Ba2O5Sb2 in P21/c, No. 14 by PBEsol -> Hill shear modulus 28.10 GPa, Young's modulus (Voigt–Reuss–Hill average) 72.90 GPa, Poisson's ratio (Voigt–Reuss–Hill average) 0.297, longitudinal sound velocity v_l (polycrystalline) 3.914 km/s, transverse elastic wave velocity in the polycrystal 2.103 km/s